Formula  Symmetry  Case  Method  Remark  Result  expt.
triclinic C14H14PtO16  P-1, No. 2  -  r²SCAN+rVV10  -  density 2.515 g/cm3; average nearest-neighbor distance 1.156 Å; a 5.145 Å; lattice constant b 6.525 Å; cell parameter along the c axis 12.63 Å; average Pt-site bond length (6 nearest neighbors) 2.151 Å  -
monoclinic Ni7Ga3  C2/m, No. 12  -  HSE06  -  volume per atom 11 Å3/atom  -
rhombohedral Pt2Se3  R-3m, No. 166  -  r²SCAN+D3(BJ)  -  E_f -0.4 eV atom⁻¹  -
tetragonal Mn5B3  I4/mcm, No. 140  -  r2SCAN  -  magnetization M 1.1 μB/atom  -
Li2BaSiSe4  I-42m  -  PBEsol  -  C33 48.99 GPa; C44 18.38 GPa; Hill-averaged Poisson ratio 0.281; polycrystalline longitudinal elastic wave velocity v_l 3.896 km s⁻¹; transverse elastic wave velocity in the polycrystal 2.149 km s⁻¹; Θ_D (elastic) 245.2 K  -
tetragonal ordered K0.25Rb0.75LiTe  I4mm, No. 107  -1.5% biaxial strain in (001), no Poisson relaxation  GLLB-SC  -  computed band-gap energy 4.8 eV  -
tetragonal ScAuIn5  P4/mmm, No. 123  ε = -3% along [001], all other strain components zero  r2SCAN  -  N(E) within ~0.2 eV of E_F 0.408 states/eV per atom; strain-induced change in total energy 7.158 meV per atom; axial stress under uniaxial loading (tensile positive) -3.534 GPa  -
alpha-PbO2-type SnO2  Pbcn  -1.5% biaxial strain in the (100) plane  SCAN  -  conduction-band effective mass 0.21 mₑ  unstrained SnO2 (P42/mnm): electron mass 0.3 m_e (density-of-states)
orthorhombic NbWC2  Pmm2, No. 25  uniaxial strain ε = +3% along [100]  PET-OMAD-S (machine-learned potential)  -  strain-induced change in total energy 17.33 meV per atom; axial stress under uniaxial loading (tensile positive) 17.04 GPa  -
monoclinic Sr3MoS6  C2/m, No. 12  -  PBEsol  -  computed band-gap energy 0.0 eV  -
BaCu2O3  Cmmm  -  MS0  doubtful: it includes the strain energy of another functional's geometry  E_f -1.4 eV atom⁻¹  -
orthorhombic Ni5SnAs2  Immm, No. 71  -  r²SCAN+rVV10  -  E_f -0.2 eV atom⁻¹  -